{"formula": "Ga1 H4 In1 Na2", "sg": "No. 38", "xc": "DFT (r2SCAN)", "remark": "without LO-TO splitting", "highest Γ-point phonon frequency [cm⁻¹]": 1670}
{"formula": "C1 S14", "sg": "No. 166", "case": "pressurized to 4.5 GPa", "xc": "HSE06+D3", "remark": "without LO-TO splitting", "highest Γ-point phonon frequency [cm⁻¹]": 1566}